At the r2SCAN meta-GGA level, CsCeO2 (P4/mmm, no. 123) (+2% uniaxial strain along [001]) (remark: doubtful: the run may have ended in a false, metastable or unconverged electronic or spin state) shows a DOS within ~0.2 eV of EF of 0.914 states/eV per atom, an average Fermi velocity of 1.511 10⁵ m/s, a DOS spin polarization near EF of 73.99 % and a largest single-site spin moment (m_max) of 0.327 μB.

According to DFT (PBE), TiSi (Cmmm, no. 65) (-1.5% biaxial strain in the (001) plane) has a DOS within ~0.2 eV of EF of 0.549 states/eV per atom, an elastic strain energy of 4.202 meV/atom and a mean in-plane normal stress in the tension-positive convention of -2.938 GPa.